| Crystal | Space group | System | Method | Seebeck coefficient at 600 K and a carrier concentration of 1e+18 cm⁻³ [μV K⁻¹] | Seebeck coefficient at 600 K and a carrier concentration of 1e+19 cm⁻³ [μV K⁻¹] | Seebeck coefficient at 600 K and a carrier concentration of 1e+20 cm⁻³ [μV K⁻¹] | Seebeck coefficient at 600 K and a carrier concentration of 1e+21 cm⁻³ [μV K⁻¹] |
|---|---|---|---|---|---|---|---|
| wurtz-kesterite Li$_{2}$ZnSnS$_{4}$ | - | conduction electrons | HSE06+SOC | -495 | -302 | -151 | -91 |
| AgZnPS4 | Pna21 | holes | r²SCAN+SOC | 684 | 486 | 295 | 130 |